At the PBEsol ΔSCF on HSE06+D3(BJ) geometries level, an O atom (bonded to 3 Hf at 1.97 to 2.20 Å; 5.0 Å from the defect's centre; 3.3 Å into the amorphous HfO2 from the interface) at a Se vacancy with added 2 F (charge -2; 1.2 Å into the monolayer WSe2 from the interface) in a stack of a-HfO₂ on monolayer WSe₂ (remark: atoms' shifts narrowly missed their lab check; one small model of the interface) shows an O 1s core-electron binding energy shift (ΔCEBE), zeroed at the interior average of the amorphous HfO₂ film without the defect of -0.21 eV, an initial-state O 1s CLS vs. the mean line of the defect-free a-HfO₂ interior of -0.29 eV and a final-state contribution to the O 1s core-level shift relative to the mean line inside defect-free amorphous HfO₂ of 0.08 eV.
At the optB88-vdW//rev-vdW-DF2 level, the CHC adsorbate on the CoAl(110) slab with mixed Al–Co termination and a pre-existing O adlayer of 6.6 atoms/nm² (lateral cell area: 0.91 nm²) (remark: the same calculation in rev-vdW-DF2 missed its lab check on clean surfaces) shows a formation energy referenced to gas-phase CH₄ and H₂ of 2.38 eV and an E_ads − E_ads(clean surface), positive if weaker of -0.07 eV.
According to B3LYP-D4/C-PCM with no outer waters, aqueous [Mo(C5H7O2)(H2O)4]²⁺ (octahedral, quartet, ligand bound by 2 carbonyl O; ligand, in any protonation state: acetylacetonate) has a maximum harmonic vibrational wavenumber of 3800 1/cm.
According to TASK on r2SCAN geometries, heavily S-doped In₂O₃ (Ia-3) with 1.04% substitution on the O sublattice (4.8×10²⁰ cm⁻³) (periodically repeated neutral dopants, lattice constants fixed at the undoped r2SCAN values, no SOC) (remark: not checked against measurements) has a folding-corrected conduction band slope dE/dk relative to the undoped band's, at the energy one electron per dopant would fill up to of 1, an unfolded conduction band (CB) weight at the Fermi level for an electron density equal to the dopant density of 99 %, a S contribution to the conduction band at the energy reached by filling it with one electron per dopant of 0.6 % and a pre-doping CB weight on the replaced atom at E_F for 1 e⁻ per dopant of 0.4 %.
According to dielectric-dependent r2SCAN hybrid on r2SCAN geometries, Be on Si's site at the C core of the basal 90° Shockley partial in carborundum (P6₃mc, No. 186) (4H polytype, Burgers vector 1/3⟨1-100⟩, line along ⟨11-20⟩, glide plane (0001), core structure: glide set, with the double-period reconstruction, one defect per 12.3 Å of line) (remark: the same calculation in r2SCAN missed its lab check in Si) has a binding energy to the dislocation (positive = attractive) for a mid-gap Fermi level, charge state -1 at the core and -2 in the bulk of 0.65 eV.
According to B3LYP-D4/C-PCM, the second intermediate in the aqueous oxidation of the Ge-Si bond of Ge(SiH3)(OH)2-SiH3 (a cluster model of SiGe) by H2O2 (6 further explicit waters, etchant at 1 mol/L, multistep oxidation; at this point: with the bond whole) has a length of the Ge–Si bond to the leaving group of 2.965 angstrom.
According to rev-vdW-DF2 on r2SCAN+rVV10 geometries, one Mn atom on suspended single-layer 1H-MoSe₂ with two adjacent Se2 double vacancies, each an empty column (remark: the same calculation in r2SCAN+rVV10 missed its lab check; the path didn't fully converge) has an E_TS (through-sheet penetration, free atom = 0) of -2.96 eV and an energy at the top of the pass-through path measured from the adatom state on the pristine monolayer of -2.35 eV.
At the DFT (PBEsol) level, the band of the Zn-O stretch of OH bonded to Mo and Zn (one mode per cell) at the reacting site after the step O-H* + MoO2Cl2 → O-MoO2Cl* + HCl on hydroxylated wurtzite ZnO(0001) (5.6 bridging OH/nm²) (A_cell = 1.1 nm²) (remark: not checked against measurements; the slab has an unscreened polarization field; the product may have lower forms; rough, from few k-points) shows an infrared intensity per cell, sum of the two in-plane polarizations of 3.5 km/mol.